Computed values

monoclinic CaGa₄O₇ (space group C2/c), C atom occupying a Ga lattice site (site 2 of 2), on 1 of 8 sublattice sites | PBEsol | energy of substitution: 3.96 eV